Simulation summary

Formula, Functional, Remark, Reaction barrier measured from the adsorbed reactant [eV]
the reaction Mo((CH3)3CN)* → Mo* + (CH3)3CN* on Si-terminated hexagonal MoSi2(10-11), RPBE//rev-vdW-DF2, "the saddle has no imaginary mode on a rigid slab; the barrier may be too low, as DFT didn't follow the whole path", 1.12
cyclo[C(C(C)(CH3))CHCHC(CH2)CHCH](ads) → cyclo[C(C(C)(CH3))CHCC(CH2)CHCH](ads) + H(ads) on Ru(0001), optB88-vdW//rev-vdW-DF2, the same calculation in rev-vdW-DF2 missed its lab check, 1.01
dissociation step TiCl(a) → Ti(a) + Cl(a) on the C49-TiSi2(021) slab terminated by Si (bulk cell a < c < b), optB88-vdW//rev-vdW-DF2, the same calculation in rev-vdW-DF2 missed its lab check; the surface itself rearranges, 1.20
the reaction CHCCHCC* → CHCCH* + C2* on Mo(110), optB88-vdW//rev-vdW-DF2, "the same calculation in rev-vdW-DF2 missed its lab check; the barrier may be too low, as DFT didn't follow the whole path", 0.97